Simulation summary

- AlGa₃S₂Te₄ (P1): optB88-vdW mh* (harmonic average over directions) 0.440 m0
- RbZnLuBr₆ (P312): HSE06 Debye temperature from elastic constants 118.2 K
- Rb₃KI₄ (Cmmm), (001) biaxial strain, ε = -2%: SCAN+rVV10 calculated minimum vertical band gap 4.430 eV
- CsRbV₂N₄ (F4̄3m): PBEsol+SOC (remark: doubtful: the cell and its end members may not have kept one structure) RbVN₂–CsVN₂ mixing energy (Fd3̄m endmembers as reference) -1.274 meV/atom
- zinc-blende InP (F-43m), +1% biaxial strain in the (110) plane: Vashishta (force field) E_strained − E_unstrained 1.954 meV/atom, average in-plane stress (tensile positive) 1.230 GPa
- WMoRh2 (I4/mmm): PBEsol calculated electronic band gap 0.00 eV
- ZnGa₂STe₂Se (P1), (100) biaxial strain, ε = +0.8%: r²SCAN E_strained − E_unstrained 0.787 meV/atom, average in-plane stress (tensile positive) 0.581 GPa
- Sn2GeSSe5 (P3m1), +3.6% shear strain between [11-20] and [1-100]: r²SCAN50 calculated minimum vertical band gap 2.999 eV
- InAlPAs (Pmm2), +0.75% strain applied along the [001] axis: PBEsol (remark: without LO-TO splitting) top zone-centre optical mode 405 1/cm
- InAsS (P2₁/m): r²SCAN average volume per atom 22.1 A^3/atom
- Hg₂SnSiP₄ (I4̄): PBEsol+D3 (remark: doubtful: it includes the strain energy of another functional's geometry) heat of formation -0.09 eV/atom
- Pd₅SbGe (P4/mmm): MACE-MPA-0 (machine-learned potential) heat of formation -0.45 eV/atom